DFT results

## BeHfSi in P63/mmc
DFT (r2SCAN) results
net spin moment: 0.00 Bohr magnetons per atom

## digallium selenide in P-3m1
r2SCAN+rVV10 results
V/N: 22.8 Å³/atom

## CuMg4O5 in I4/m
r2SCAN+U results
site magnetic moment (max.): 0.68 μ_B
volume magnetization μ0M: 0.00 T
energy gain of the FM state over the most stable alternative spin configuration: -113 meV per magnetic atom

## Co2LiRh4Sn3Ti2 in P-3m1
DFT (r2SCAN) results
V/N: 14.8 Å³/atom

## II-Nb2Ni4O9
r2SCAN+U results
site magnetic moment (max.): 1.67 μ_B
volume magnetization μ0M: 0.00 T
energy gain of the FM state over the most stable alternative spin configuration: -15 meV per magnetic atom

## Co3W in P-6m2
DFT (r2SCAN) results
site magnetic moment (max.): 1.98 μ_B
volume magnetization μ0M: 0.00 T
magnitude of the spin polarization at the Fermi level: 0.00 %
energy gain of the FM state over the most stable alternative spin configuration: -5 meV per magnetic atom

## AlH5Mg(10-2) slab in P21/c
DFT (r2SCAN) results
ionisation energy: 5.49 eV

## MgO4Ti3 in R3
r2SCAN+U results
remark: the magnetic order is undecided
site magnetic moment (max.): 0.67 μ_B
volume magnetization μ0M: 0.01 T
magnitude of the spin polarization at the Fermi level: 23 %

## Rb2CdOF2 in Immm
DFT (r2SCAN) results
heat of formation: -2.15 eV per atom

## Ni3Pt4 in I4/mmm, compare: mixture
DFT-PBEsol results
V0 (PBEsol): 13.16 Å³/atom
PBEsol formation enthalpy ΔHf at 0 K: -0.077 eV per atom
largest atomic magnetic moment calculated with the PBEsol functional: 0.75 μ_B

## AuMnSn in F-43m
the learned potential PET-OMATPES, at its own relaxed structure and not DFT's results
V0 (MLIP-relaxed structure): 21.26 Å³/atom
MLIP formation energy (MLIP-relaxed structures): -0.322 eV per atom
MLIP energy above competing phases (MLIP-relaxed structures): -73 meV atom⁻¹

## InGa3S6 in P1
r2SCAN+rVV10 results
V/N: 22.3 Å³/atom

## HfN4Ti2 in C2/c
DFT (r2SCAN) results
E_hull (compound itself excluded from the hull): 112 meV atom⁻¹
cohesive energy: 6.63 eV per atom

## Fe4Ge3Si(11-23) slab in R3
DFT (r2SCAN) results
surface formation energy: 1.27 J/m2

## cubic strontium difluoride
hybrid DFT (HSE06) results
calculated smallest direct band-gap energy Eg,dir: 9.19 eV

## FeLiSe2(11-22) slab in P3m1
r2SCAN+rVV10 results
remark: perhaps lowered by a distortion
surface formation energy: 0.36 J/m2

## Sr6(O2)7 in P-1
DFT (r2SCAN) results
V/N: 14.7 Å³/atom

## ReTeTh2 in R-3m
r2SCAN+rVV10 results
heat of formation: -0.51 eV per atom

## Ac2Cu2O5 in Pbam
r2SCAN+U results
shear modulus: 61 GPa
E: 160 GPa

## AsCs4F15Mn3 in P4/nmm
r2SCAN+U results
shear modulus: 15 GPa
E: 37 GPa

## Bi2Te5V in P-1
r2SCAN+rVV10 results
remark: the magnetic order is undecided
site magnetic moment (max.): 1.79 μ_B
volume magnetization μ0M: 0.07 T
magnitude of the spin polarization at the Fermi level: 13 %
energy gain of the FM state over the most stable alternative spin configuration: 0.0 meV per magnetic atom

## Nb28Si5V2 in C2/m, spin-paired calculation
DFT (r2SCAN) results
crystallographic density Dx: 7.86 g/cc
cohesive energy: 6.28 eV per atom
DOS at EF: 0.988 per eV per atom

## Au2CoTe5 in C2/m
r2SCAN+rVV10 results
heat of formation: -0.10 eV per atom

## rubidium fluoride in Cmcm
DFT (r2SCAN) results
crystallographic density Dx: 4.17 g/cc
E_hull (compound itself excluded from the hull): 48 meV atom⁻¹
cohesive energy: 3.64 eV per atom
measured: RbF (Fm-3m): cohesive energy 169.8 kcal/mol; RbF (NaCl structure, Fm-3m): density 3.8665 g/cm³